Computed values

ZnBeSe2 (Pmn21) by r2SCAN -> r.m.s. amplitude of vibration of selenium parallel to the a axis at 298 K 0.086 angstrom, root-mean-square displacement of selenium atoms along b at 298 K 0.083 angstrom, u_rms of Se along c at 298 K 0.084 angstrom
La2Rh2In (P4/mbm) by r2SCAN -> u_rms of La along c at 298 K 0.101 angstrom, r.m.s. amplitude of thermal vibration of La transverse to the c-axis at T = 298 K 0.101 angstrom, u_rms of Rh along c at 298 K 0.131 angstrom, r.m.s. amplitude of thermal vibration of Rh transverse to the c-axis at T = 298 K 0.149 angstrom, u_rms of In along c at 298 K 0.128 angstrom, r.m.s. amplitude of thermal vibration of In transverse to the c-axis at T = 298 K 0.101 angstrom
SrK2P2O6 (No. 12) by r2SCAN -> r.m.s. amplitude of vibration of potassium parallel to the a axis at 298 K 0.117 angstrom, root-mean-square displacement of potassium atoms along b at 298 K 0.131 angstrom, u_rms of K along c at 298 K 0.140 angstrom, r.m.s. amplitude of vibration of strontium parallel to the a axis at 298 K 0.085 angstrom, root-mean-square displacement of strontium atoms along b at 298 K 0.084 angstrom, u_rms of Sr along c at 298 K 0.081 angstrom
IrMgBa3O6 (No. 167) by r2SCAN -> u_rms of O along c at 298 K 0.086 angstrom, r.m.s. amplitude of thermal vibration of O transverse to the c-axis at T = 298 K 0.089 angstrom
PbAs2O6 (No. 162) by r2SCAN -> u_rms of Pb along c at 298 K 0.096 angstrom, r.m.s. amplitude of thermal vibration of Pb transverse to the c-axis at T = 298 K 0.097 angstrom, u_rms of As along c at 298 K 0.073 angstrom, r.m.s. amplitude of thermal vibration of As transverse to the c-axis at T = 298 K 0.057 angstrom, u_rms of O along c at 298 K 0.086 angstrom, r.m.s. amplitude of thermal vibration of O transverse to the c-axis at T = 298 K 0.076 angstrom
TaHfScO6 (No. 102) by r2SCAN -> u_rms of Sc along c at 298 K 0.058 angstrom, r.m.s. amplitude of thermal vibration of Sc transverse to the c-axis at T = 298 K 0.070 angstrom, u_rms of Hf along c at 298 K 0.054 angstrom, r.m.s. amplitude of thermal vibration of Hf transverse to the c-axis at T = 298 K 0.065 angstrom, u_rms of Ta along c at 298 K 0.052 angstrom, r.m.s. amplitude of thermal vibration of Ta transverse to the c-axis at T = 298 K 0.059 angstrom
Ca3BiTe (Cmce) by r2SCAN+rVV10 -> r.m.s. amplitude of vibration of calcium parallel to the a axis at 298 K 0.126 angstrom, root-mean-square displacement of calcium atoms along b at 298 K 0.110 angstrom, u_rms of Ca along c at 298 K 0.111 angstrom, r.m.s. amplitude of vibration of bismuth parallel to the a axis at 298 K 0.103 angstrom, root-mean-square displacement of bismuth atoms along b at 298 K 0.109 angstrom, u_rms of Bi along c at 298 K 0.107 angstrom
AlSiP3 (No. 62) by r2SCAN -> r.m.s. amplitude of vibration of phosphorus parallel to the a axis at 298 K 0.071 angstrom, root-mean-square displacement of phosphorus atoms along b at 298 K 0.073 angstrom, u_rms of P along c at 298 K 0.073 angstrom
AgLaOTe (No. 129) by r2SCAN -> u_rms of Te along c at 298 K 0.098 angstrom, r.m.s. amplitude of thermal vibration of Te transverse to the c-axis at T = 298 K 0.101 angstrom
UPbO4 (No. 57) by r2SCAN -> r.m.s. amplitude of vibration of lead parallel to the a axis at 298 K 0.106 angstrom, root-mean-square displacement of lead atoms along b at 298 K 0.104 angstrom, u_rms of Pb along c at 298 K 0.138 angstrom, r.m.s. amplitude of vibration of uranium parallel to the a axis at 298 K 0.077 angstrom, root-mean-square displacement of uranium atoms along b at 298 K 0.064 angstrom, u_rms of U along c at 298 K 0.065 angstrom
InAuS (No. 14) by r2SCAN -> r.m.s. amplitude of vibration of sulfur parallel to the a axis at 298 K 0.088 angstrom, root-mean-square displacement of sulfur atoms along b at 298 K 0.091 angstrom, u_rms of S along c at 298 K 0.121 angstrom
SrMg14FeO16 (Pmmm) by r2SCAN+U -> r.m.s. amplitude of vibration of strontium parallel to the a axis at 298 K 0.050 angstrom, root-mean-square displacement of strontium atoms along b at 298 K 0.068 angstrom, u_rms of Sr along c at 298 K 0.080 angstrom, r.m.s. amplitude of vibration of magnesium parallel to the a axis at 298 K 0.073 angstrom, root-mean-square displacement of magnesium atoms along b at 298 K 0.069 angstrom, u_rms of Mg along c at 298 K 0.070 angstrom